Simulation summary

FeCo3B2 in Fmm2 by RPA@PBEsol (remark: doubtful: it includes the strain energy of another functional's geometry) → Fe2B–Co2B mixing energy (I4/mcm endmembers as reference) -4.342 meV/atom